{"formula": "bare Ru(0001)", "case": "reaction [C2H5S]* + HfCl4 → Cl* + [C2H5S]HfCl3 at a full inhibitor layer of ethanethiol (bound by EtSH → C2H5S* + ½ H2; 6.3 per nm²), 1.57 nm² cell", "xc": "optB88-vdW//r2SCAN+rVV10", "remark": "not checked against measurements", "overall reaction energy, separated reactants to separated products [eV]": 0.95}
{"formula": "MoOCl4_ads + SiH3_ads → MoOCl3_ads + SiH3Cl_ads over Mo(110)", "xc": "rev-vdW-DF2", "remark": "this method puts whole depositions too far uphill", "ΔE_rxn (species adsorbed separately) [eV]": -0.07}